Calculated properties

Crystal	Space group	Method	Result
NiAl	Pmmn	DFT (r2SCAN)	nearest-neighbour Ni–Al distance 2.45 angstrom
Hf₂ZrCu₆	P6/mmm	DFT (r2SCAN)	shortest Cu–Cu bond length 2.43 angstrom; nearest-neighbour Hf–Cu distance 2.83 angstrom; nearest-neighbour Zr–Cu distance 2.85 angstrom
CsNaB₂Cl₈	P3̄	r2SCAN+rVV10	nearest-neighbour B–Cl distance 1.86 angstrom; nearest-neighbour Na–Cl distance 2.82 angstrom; nearest-neighbour Cs–Cl distance 3.54 angstrom
C₁₆H₁₃NO₂S	Cc	r2SCAN+rVV10	nearest-neighbour C–H distance 1.08 angstrom; nearest-neighbour C–N distance 1.16 angstrom; nearest-neighbour C–O distance 1.36 angstrom; shortest C–C bond length 1.37 angstrom; nearest-neighbour C–S distance 1.75 angstrom